Calculated properties

Crystal; Space group; Method; ΔHf [eV per atom]
orthorhombic RhPtGa; Pnma, no. 62; DFT-r2SCAN; -0.6